With LDA, we obtain for Sn substituting for Ga in CuCd2GaS4 [Cm] (1 in 4) (remark: doubtful: it includes the strain energy of another functional's geometry) a substitution energy E_sub of 1.35 eV. Calculations on Ag substituting for Pt in SrPtGa3 [I4mm] (1 in 5) with SevenNet-l3i5 (machine-learned potential) yield a substitution energy E_sub of 1.52 eV. Calculations on substitutional Pb on the Si site (Pb(Si)) (site 2 of 2) in SiSe2 [P2_1/c] (substitution level 1/8) with r2SCAN+rVV10+SOC yield a substitution energy E_sub of 1.45 eV. Calculations on substitutional Al on the Ge site (Al(Ge)) in L21 MnCo2Ge (substitution level 1/8) with PBEsol yield a substitution energy E_sub of -0.47 eV.